According to r2SCAN, Rh interstitial in a-ZrSiO4 (q = +3, EF = Eg/2 above the VBM, average of the lowest-energy sites of all cells) (remark: not checked against measurements; a learned potential made the glass) has an incorporation energy with respect to bulk Rh of 3.27 eV and a solution energy relative to a free rhodium atom of -2.14 eV.

At the TASK level, O_i near the SiO2/Si3N4 interface (1.5 Å from interface 2 in a-Si3N4, bonded to 3 Si for q = +2 and to 2 Si for q = -2) (remark: one site in one model; the defect moves or rebonds away from this site; its depth differs with its charge; the same calculation in HSE06 missed its lab check) shows a defect level (0/-2) above EV of a-Si3N4 of 1.21 eV.